rev-vdW-DF2//r²SCAN+rVV10 predicts that the etch step (*O)3SiCl + HF(g) + HF(g) → (*O)2SiClF + *OH + HF(g) (HF breaking the Si-O back bond, with a second HF as the proton's relay) on α-cristobalite SiO$_2$(101) with a surface Cl concentration of 4.9 × 10¹⁴ atoms/cm² (simulation box with 1.63 nm² in-plane area) (remark: r2SCAN+rVV10 missed its lab check on barriers) has an activation barrier (from the adsorbed state) of 1.02 eV, a transition-state energy (relative to the separated reactants) of 0.46 eV and a reverse barrier (from an intermediate) of 0.07 eV.